* lead sesquioxide (Pb2O3) (Cmcm), (010) surface plane, 5.5 Å film: vdW-DF2 theoretical bandgap 1.61 eV
* Na6AgAuO2 (Fm-3m): HSE06@PBE theoretical bandgap 1.21 eV